## MgLa2HfO6 (R-3)
BEEF-vdW results
harmonic average of the effective mass of holes over crystal directions: 1.138 m₀

## Zn3Si2GeP6 (C2)
DFT (PBEsol) results
harmonic average of the effective mass of holes over crystal directions: 0.237 m₀
Voigt–Reuss–Hill shear modulus: 52.59 GPa
Young's modulus (Voigt–Reuss–Hill average): 132.0 GPa
maximum zone-centre vibrational frequency of the computational cell: 487.3 1/cm
formation energy referenced to the P-4m2 phases of ZnGeP2 and ZnSiP2: -0.478 meV per atom
Voigt-Reuss-Hill Poisson ratio ν_VRH: 0.255